Simulation summary

- PdRhCaAs2 (space group I-4m2): r2SCAN real permittivity ε′ at 633 nm -0.90, imaginary part of the dielectric function at 633 nm 10
- GaFe5 (space group Cmmm): r2SCAN real permittivity ε′ at 633 nm -3.2, imaginary part of the dielectric function at 633 nm 17
- 4H hexagonal perovskite RhBaO3: r2SCAN real permittivity ε′ at 633 nm 6.2, imaginary part of the dielectric function at 633 nm 2.5
- SnMgCa2N (space group P4/mmm): r2SCAN real permittivity ε′ at 633 nm 7.7, imaginary part of the dielectric function at 633 nm 3.0
- AgPdSrAs2 (space group P4/nmm): r2SCAN real permittivity ε′ at 633 nm -3.8, imaginary part of the dielectric function at 633 nm 6.9
- InPd2La (space group P63/mmc): r2SCAN real permittivity ε′ at 633 nm -4.9, imaginary part of the dielectric function at 633 nm 6.6
- Zr3PtCu2Al3 (space group P-62m): r2SCAN real permittivity ε′ at 633 nm 1.5, imaginary part of the dielectric function at 633 nm 21
- Pt2Mg2Y (space group I4/mmm): r2SCAN real permittivity ε′ at 633 nm -7.0, imaginary part of the dielectric function at 633 nm 14
- Y3MgRh8 (space group R3m): r2SCAN real permittivity ε′ at 633 nm -14, imaginary part of the dielectric function at 633 nm 26
- AlRu5Mg2P2 (space group P4/mbm): r2SCAN real permittivity ε′ at 633 nm 4.4, imaginary part of the dielectric function at 633 nm 13
- Tl2AgBa3 (space group Cmmm): r2SCAN real permittivity ε′ at 633 nm -7.2, imaginary part of the dielectric function at 633 nm 12
- ScMg2Pd2Ga (space group Pmc21): r2SCAN real permittivity ε′ at 633 nm -9.0, imaginary part of the dielectric function at 633 nm 18
- CdAuCe (space group P-62m): r2SCAN real permittivity ε′ at 633 nm -5.5, imaginary part of the dielectric function at 633 nm 16
- CuRh5Fe4 (space group P4/mmm): r2SCAN real permittivity ε′ at 633 nm 3.2, imaginary part of the dielectric function at 633 nm 33
- YPt2Ge3 (space group C2/m): r2SCAN real permittivity ε′ at 633 nm 2.8, imaginary part of the dielectric function at 633 nm 24
- Pt6Pd5Zr (space group Immm): r2SCAN real permittivity ε′ at 633 nm -11, imaginary part of the dielectric function at 633 nm 22
- Ga4Cu3RhSr2 (space group P-4m2): r2SCAN real permittivity ε′ at 633 nm -14, imaginary part of the dielectric function at 633 nm 14
- NiMg8Li2 (space group C2/m): r2SCAN real permittivity ε′ at 633 nm -26, imaginary part of the dielectric function at 633 nm 26
- Bi2AuAgBa2 (space group P-6m2): r2SCAN+rVV10 real permittivity ε′ at 633 nm 15, imaginary part of the dielectric function at 633 nm 25
- IrIn5 (space group Pmma): r2SCAN real permittivity ε′ at 633 nm -12, imaginary part of the dielectric function at 633 nm 35
- BaMgPdSn2 (space group P4/nmm): r2SCAN real permittivity ε′ at 633 nm 0.85, imaginary part of the dielectric function at 633 nm 11
- GaPd2YSi (space group P4/nmm): r2SCAN real permittivity ε′ at 633 nm -6.3, imaginary part of the dielectric function at 633 nm 10
- Al3Ba (space group P63/mmc): r2SCAN real permittivity ε′ at 633 nm 1.6, imaginary part of the dielectric function at 633 nm 17
- Ga6Pt8Rh (space group R-3): r2SCAN real permittivity ε′ at 633 nm -4.9, imaginary part of the dielectric function at 633 nm 18
- La3Ni3Bi (space group P63/m): r2SCAN real permittivity ε′ at 633 nm 3.4, imaginary part of the dielectric function at 633 nm 20
- La8P3S5 (space group R-3m): r2SCAN+rVV10 real permittivity ε′ at 633 nm 2.1, imaginary part of the dielectric function at 633 nm 1.1
- IrYGe2 (space group Immm): r2SCAN real permittivity ε′ at 633 nm 8.2, imaginary part of the dielectric function at 633 nm 14
- Sn2In6RhLa2 (space group P4/mmm): r2SCAN real permittivity ε′ at 633 nm -10, imaginary part of the dielectric function at 633 nm 22
- Zn3IrNi2Zr3 (space group P-62m): r2SCAN real permittivity ε′ at 633 nm 11, imaginary part of the dielectric function at 633 nm 18
- AlTiGe (space group P4/nmm): r2SCAN real permittivity ε′ at 633 nm 13, imaginary part of the dielectric function at 633 nm 21
- Ta8Tc (space group I4/mmm): r2SCAN real permittivity ε′ at 633 nm 1.6, imaginary part of the dielectric function at 633 nm 16
- WTa4C5 (space group R-3m): r2SCAN real permittivity ε′ at 633 nm -12, imaginary part of the dielectric function at 633 nm 11